First-principles data

## h-ScN (P63/mmc), (11-20) surface, 5.5 Å film
DFT-PBE results
CBM depth below vacuum: 2.15 eV

## silicon (C2/m, monoclinic), (001) facet, 17.3 Å layer with hydrogen surface passivation
DFT (LDA) results
CBM depth below vacuum: 4.30 eV

## MgZn2O3 (Imm2, orthorhombic), (010) facet, 14.5 Å thick film
DFT-PBE results
CBM depth below vacuum: 4.65 eV

## ScGaN2 (P3m1, trigonal), (11-20) facet, 10.1 Å thick film
DFT-PBEsol results
CBM depth below vacuum: 2.45 eV

## CuPt-ordered InGaP2 (R3m), (11-20) surface, 8.1 Å film
DFT-PBE results
CBM depth below vacuum: 3.90 eV

## Cd2ZnS2Se (I-4m2, tetragonal), (100) facet, 8.1 Å thick film
DFT-PBEsol results
CBM depth below vacuum: 4.21 eV

## wurtzite aluminum arsenide (P6_3mc, hexagonal), (10-10) facet, 10.5 Å thick film
DFT-r2SCAN results
CBM depth below vacuum: 3.69 eV
lab value: AlAs (F-43m): electron affinity 3.5 eV (approximate value)

## GeSiO4 (Cmmm, orthorhombic), (010) facet, 15.3 Å thick film
r2SCAN+rVV10 results
CBM depth below vacuum: 5.35 eV

## In3Al2As4Sb (R3m), (11-20) surface, 8.6 Å film
PBE+D3 results
CBM depth below vacuum: 3.76 eV

## diamond-cubic germanium, (111) facet, 16.4 Å layer with hydrogen surface passivation
DFT-r2SCAN results
CBM depth below vacuum: 3.94 eV

## arsenic selenide (R-3m, rhombohedral), 2D slab, 1 layer thick
DFT-HSE06 results
CBM depth below vacuum: 4.40 eV

## GaAlAsSb (R3m, rhombohedral), (11-20) facet, 8.5 Å thick film
DFT-HSE06 results
CBM depth below vacuum: 3.76 eV

## CrSiTe3 (R-3), sheet, 1 layer
DFT-HSE06 results
CBM depth below vacuum: 4.19 eV

## chalcopyrite CuInSe2 (I-42d), (110) surface, 6.2 Å film
DFT-PBEsol results
CBM depth below vacuum: 4.43 eV
lab value: CuInSe2 (chalcopyrite, I-42d): electron affinity 4.58 eV (300 K)

## aluminum oxide, (0001) surface slab, around 11 Å in thickness
HSE06@PBE results
CBM depth below vacuum: 1.38 eV

## SrMgSe2 (P4/mmm), (110) surface, 5.9 Å film
DFT-PBEsol results
CBM depth below vacuum: 3.32 eV